DFT results

r2SCAN ΔSCF on HSE06 geometries predicts that an O atom (bonded to 2 Si at 1.62 to 1.67 Å with an angle of 129°; 5.1 Å from the defect's centre; 0.8 Å into the amorphous SiO2 from the interface) at interstitial H (charge -1; 0.7 Å into the amorphous SiO2 from the interface) in a stack of SiO2 on Si0.75Ge0.25(001) strained to Si (remark: atoms' shifts narrowly missed their lab check; one small model of the interface; the alloy is an ordered stand-in) has an O 1s binding energy shift relative to the average inside the defect-free amorphous SiO2 of -1.56 eV.
r2SCAN gives regular silicon-silicon bond near the interface of SiO2 on Si(001) (0.2 Å into the amorphous SiO2 from interface 2, at a site bonded to 1 O + 3 Si, Fermi level at the VBM of Si) (remark: one site in one model; not checked against measurements) a formation energy from the neutral site as built, charge 0 of 0.00 eV.
LDA predicts that Mg/Ti co-doped zinc-blende GaN (8.33% Mg and 8.33% Ti, as fractions of cation sites) (zero external stress, random alloy modelled by one Ga40Mg4Ti4N48 SQS) (remark: the same calculation in HSE06 missed its lab check) has a computed bandgap (counting any defect levels) of 1.92 eV.
RPBE gives CaCu5-type SrCu5 (remark: not checked against measurements) a ρ₀λ product along a (constant mean free path approximation) of 15.3 ×10⁻¹⁶ Ω m², a product of bulk resistivity and electron mean free path for current along c, with constant mean free path of 7.50 ×10⁻¹⁶ Ω m² and a ρλ averaged over directions at constant λ of 11.4 ×10⁻¹⁶ Ω m².
RPBE//rev-vdW-DF2 gives the reaction SiI3* → SiI2* + I* on Si-terminated ZrSi2(021) (axes c < a < b) (remark: not checked against measurements) a ΔrE for separately adsorbed species of -0.99 eV.
transition-state theory on r2SCAN+rVV10 predicts that one CH4 molecule in amorphous SiO2 containing one OH for every six silicon atoms (simulated as Si36O75H6) (remark: not checked against measurements; the glass is a bond-switching model; uncertain by an order of magnitude or more; a real film may be far more permeable; in some cells counted from a lower form of the glass, or a lower path may be missing) has a dilute-gas permeability at 25 °C (log10 of the value in mol/(m s Pa), median of 5 cells) of -30.6, a dilute-gas permeability at 200 °C (log10 of the value in mol/(m s Pa), median of 5 cells) of -24.7 and a dilute-gas permeability at 400 °C (log10 of the value in mol/(m s Pa), median of 5 cells) of -21.6.
r2SCAN+rVV10 predicts that the reaction O-H* + PH2(tBu) → O-PH(tBu)* + H2 (PH2(tBu) = (tert-butyl)phosphine) on amorphous Al2O3 film surface with an areal OH density of 7.2/nm² (supercell area of 1.11 nm²) (remark: one patch of a glass that a learned potential made; the slab has a lower form) has a H-H separation at the saddle point (bond formed in the reaction) of 1.22 Å, a dTS(P–O) of the bond formed in the reaction of 1.80 Å, a dTS(O–H) of the bond cleaved in the reaction of 1.09 Å, a dTS(P–H) of the bond cleaved in the reaction of 1.80 Å, a lower bound on ν_imag of the transition state of 1025 cm⁻¹ and a zero-point energy of the transition state less that of the separated reactants of -0.09 eV.
r2SCAN gives amorphous InGaZnO4 (quenching rate = 3 K/ps) with one O atom replaced by F (charge -1, as a fluoride ion, with two electrons trapped near it, with F bonded to Ga at 1.99 Å, In at 2.12 Å, In at 2.32 Å) (remark: a learned potential made the glass; in a larger cell the conduction band may take its electrons) a highest local vibrational mode frequency of the defect (harmonic, frozen host) of 429 cm⁻¹ and a Bader charge of that F of -0.79 e.
PBEsol gives an individual molybdenum adatom on a two-monolayer pseudomorphic ruthenium film on Cu(111) (remark: the adatom is partly embedded, or the surface buckles under it; probably depends on the cell's size; the added element's arrangement is assumed) a shortest adatom–Ru bond length at the global-minimum site of 2.44 Å, a perpendicular height over the clean surface's highest atom, in the most favorable site of 1.83 Å, a Bader charge at the most stable site of 0.53 e and an absolute value of the Hirshfeld-projected spin moment on the adatom, most stable site of 0.00 μB.
LAK on r2SCAN geometries gives an In atom (bonded to 5 O; 2.68 Å from the defect) at interstitial H (charge +1; as a hydroxyl; nearest metals Zn at 2.2 Å, Ga at 2.5 Å, In at 2.7 Å, In at 2.7 Å and In at 2.7 Å) in amorphous In-Ga-Zn oxide (In:Ga:Zn = 5:1:3) (remark: such values missed their lab check, which had only other elements; a learned potential made the glass; the structure isn't a minimum in HSE06) a nuclear quadrupole interaction constant C_Q(¹¹⁵In) of 104 MHz.
r2SCAN ΔSCF on HSE06 geometries gives an O atom (bonded to 2 Si at 1.60 Å with an angle of 138°; 6.1 Å into the amorphous SiO2 from the interface) in a stack of amorphous Y2O3/amorphous SiO2 heterostructure (remark: atoms' shifts narrowly missed their lab check; one small model of the interface; includes this model's interface dipole) a ΔEB(O 1s) referenced to the average line position inside the a-Y2O3 layer of 3.66 eV.
scalar-relativistic Hartree-Fock predicts that an isolated neutral Br–W atom pair (lowest state found, E(AB) − E(A) − E(B)) (remark: not checked against measurements; lacks spin-orbit coupling, which matters here) has an interaction potential at an internuclear distance of 1.1 Å of 139.5 eV, an interaction potential at an internuclear distance of 1.2 Å of 92.55 eV, an interaction potential at an internuclear distance of 1.3 Å of 60.96 eV, an interaction potential at an internuclear distance of 1.4 Å of 40.06 eV, an interaction potential at an internuclear distance of 1.5 Å of 26.12 eV and an interaction potential at an internuclear distance of 1.6 Å of 16.56 eV.
RPBE + defect scattering theory predicts that off-center O on Si's site in NbSi2 (P6222) (remark: not checked against measurements) has a direction-averaged residual resistivity per atomic percent in the dilute limit of 71.0 μΩ cm per at.%.
RPBE ΔSCF on r2SCAN+rVV10 geometries predicts that a surface Ir atom (bonded to 9 Ir, and to N of the adsorbate; 1.2 Å below the adsorbate-free surface's top heavy atom) beside adsorbed atomic N on p(2×2)-O/Ir(111) (0.25 ML, fcc hollow) (θ = 0.98 nm⁻²) has an EB(Ir 4f7/2) (EF = 0, calibrated to one experimental line) of 60.57 eV and a XPS chemical shift of Ir 4f7/2 from the substrate component of -0.24 eV.
r2SCAN+rVV10 with HSE06 band edges predicts that a calcium substitutional on molybdenum in molybdenite (MoS2) (P63/mmc) has an E_ZPL (hole capture, initial charge -2) of 0.78 eV, a reorganization energy for hole capture by the q = -2 defect of 0.04 eV and an emission FWHM at 300 K for hole capture in charge state -2 of 0.11 eV.
r2SCAN+rVV10 gives the reaction PH2(tBu) → PH(tBu)* + H* (opening one of the surface's Si-Si bonds; PH2(tBu) = (tert-butyl)phosphine) on H/Si(100)-(2×1) at one H per dimer atom (supercell area of 1.18 nm²) a d_P-Si (new bond, product state) of 2.28 Å and a d_H-Si (new bond, product state) of 1.49 Å.
ωB97M-V//r2SCAN+rVV10 predicts that AlMe3 adsorbed on amorphous SiO2 with 4.1 OH per nm² (coverage 0.69 per nm², reacted: split into AlC2H6 (on O) and CH3 (on Si), 1 Al-C bond opened) (remark: the same calculation in r2SCAN+rVV10 missed its lab check; one small patch, and a learned potential made the glass; counts from the monomer, though the vapour can be largely dimers; the surface is metastable, as it has a lower form; other products may be lower) has an E_ads for reactive adsorption from the gas phase (negative if exothermic) of -2.38 eV.
LDA predicts that a 4-layer stack of H-MoTe2 in AbA BcB CaC AbA stacking (sites lettered from the bottom, anions in capitals, doped by two symmetric gates, carriers at 300 K, atoms held fixed) (remark: not checked against measurements) has a carrier density in layer 3 from the bottom normalized to the total of 1×10¹³ electrons/cm² of 0.21, a carrier density in layer 4 from the bottom normalized to the total of 1×10¹³ electrons/cm² of 0.06, a carrier density in layer 1 from the bottom normalized to the total of 3×10¹³ electrons/cm² of 0.33, a carrier density in layer 2 from the bottom normalized to the total of 3×10¹³ electrons/cm² of 0.34, a carrier density in layer 3 from the bottom normalized to the total of 3×10¹³ electrons/cm² of 0.23 and a carrier density in layer 4 from the bottom normalized to the total of 3×10¹³ electrons/cm² of 0.10.
ωB97X-D3(BJ) gives gaseous GeCl3(OAc)⁻ (doublet, anion of: (acetato)trichlorogermane) a length of the shortest bond between central Ge and ligand Cl of 2.215 Å, a largest Ge–Cl separation between centre and ligand of 2.339 Å, a length of the shortest bond between central Ge and ligand O of 1.868 Å, a largest Ge–O separation between centre and ligand of 2.860 Å, a smallest angle subtended at germanium by two bonded chlorine atoms of 100 ° and a maximum bond angle θ(Cl-Ge-Cl) of 157 °.
RPBE//rev-vdW-DF2 predicts that adsorbed SiClI2 on Si-terminated tetragonal MoSi2(112) (remark: the same calculation in rev-vdW-DF2 missed its lab check) has a formation energy referenced to gas-phase HCl, SiH4, HI and H2 of -2.20 eV.
HSE06 gives an interstitial carbon atom in monoclinic HfO2 (charge +3, spin 1/2, about C1 symmetry, nucleus: Hf with 7 O at 2.03 to 2.23 Å and 1 C at 2.62 Å, 2.62 Å from the atom with the most spin) (remark: this charge is never the stable one) a net spin within the atom's Voronoi cell of 0.006 electrons and an integrated d spin density inside the atomic PAW sphere of 0.004 electrons.
DD-PBE0 gives the N-for-O substitution in amorphous Ga-Zn oxide with 1 Ga to every 1 Zn (at an O site with original Ga–O bonds of 1.92 and 1.96 Å and Zn–O bonds of 2.00 and 2.21 Å) (remark: a learned potential made the glass; not checked against measurements, and a related check on crystals missed; one site in one model) a charge-state transition level (+/-) under the CBM of 2.39 eV and a charge-state transition level (+/-) referenced to the VBM of 1.80 eV.
CCSD(T)//ωB97X-D3(BJ) predicts that PFBr2 → PBr2 + F (gas phase) (remark: not checked against measurements) has a dissociation energy at 0 K of 4.86 eV.
PBE0-D3(BJ) gives gaseous AlMe2(SiCl3) a total dipole moment of 3.36 D, a HOMO level of -7.56 eV, a computed E_gap (HOMO-LUMO) of 5.64 eV, a ZPVE of 202.0 kJ/mol, an absolute entropy at 298 K (standard state) of 482 J/(mol K) and a harmonic IR peak position of the most intense band of 749 cm⁻¹.
TASK predicts that B20 RhSi (P213) (remark: not checked against measurements) has a ρ₀λ product (constant mean free path approximation) of 76.9 ×10⁻¹⁶ Ω m².
r2SCAN+rVV10 predicts that the reaction N-[C4H8O]* + Hf(NEtMe)4 → N-Hf(NEtMe)3* + [C4H8O]NEtMe* (Hf(NEtMe)4 = tetrakis(ethylmethylamido)hafnium) at a full inhibitor layer of butanal (bound by butanal → C4H8O*; 0.9 per nm²) on amorphous Si3N4 with surface densities of 4.3 NH2 and 4.3 NH per nm² (supercell area of 1.16 nm²) (remark: an unconfirmed saddle; one patch of a glass that a learned potential made; the slab has a lower form) has a partial charge of the reacting C atom at the transition state from Bader analysis of 0.83 e and a partial charge of the reacting Hf atom at the transition state from Bader analysis of 2.50 e.
r2SCAN+rVV10 gives the 180° domain wall on (31-40) in wurtzite ZnO (an IDB* with a kink every 3½ cells, whose step moves those kinks) (remark: this method missed its lab check) a wall-normal expansion of 7 pm.
r2SCAN+rVV10 predicts that the reaction Si-CH3 + H2O → Si-OH + CH4 of one molecule with one Si-CH3 bond in Si27C18O45H54 model of porous organosilicate glass (SiCOH) with two methyls for every three silicon atoms (at one 1.84 Å Si–C linkage selected for a low-energy saddle point, target Si bonded to 3 O and 1 C, leaving C to 3 H and 1 Si, with Si–C–X angles of 110°, 111° and 111°) (remark: this method missed its lab check on reaction energies; the glass is a bond-switching model; includes a lasting rearrangement of the glass) has a ΔEr (free gas + empty glass → reacted glass + free gaseous byproduct, < 0 if favorable) of -1.18 eV.
ωB97M-V//ωB97X-D3(BJ) gives the gas-phase abstraction Co(tmeda)Cl2 + CH3 → Co(tmeda)Cl + CH3Cl (tmeda: tetramethylethylenediamine) a κ_Eck at 100 °C for the highest-lying TS of 1.3, a κ_Eck at 200 °C for the highest-lying TS of 1.2, a κ_Eck at 300 °C for the highest-lying TS of 1.1 and a κ_Eck at 400 °C for the highest-lying TS of 1.1.
r2SCAN predicts that slip by 1/2[110] on (001) in Ru (Fm-3m) (remark: not checked against measurements) has an unstable stacking energy, atoms relaxed only perpendicular to the fault plane of 1290 mJ/m², a normalised shear displacement at the peak of the γ-line, out-of-plane relaxation only of 0.5 and a maximum restoring stress, relaxation along the plane normal only of 16.58 GPa.
PBEsol + Boltzmann transport with a constant relaxation time predicts that orthorhombic La3Sn5 (Cmcm) (at the r2SCAN equilibrium geometry, lattice constants ordered b < a < c) (remark: the same calculation in r2SCAN missed its lab check on Hall coefficients for a constant mean free path) has an ordinary RH (B ∥ a, B → 0, 295 K) of -7.63 ×10⁻¹⁰ m³/C, a 295 K ordinary Hall coeff. (low field, B along b, − for electrons, + for holes) of -11.5 ×10⁻¹⁰ m³/C, a weak-field ordinary Hall constant at 295 K for a c-axis field (positive if hole-like) of -4.86 ×10⁻¹⁰ m³/C and an ordinary ⟨RH⟩ (295 K, B → 0, orientation average) of -8.00 ×10⁻¹⁰ m³/C.
r2SCAN-D4//PBE0-D3(BJ) predicts that the gas-phase reaction InH3(NMe3) → InH3 + NMe3 (remark: this method missed its lab check) has a BDE_298 of 91.5 kJ/mol.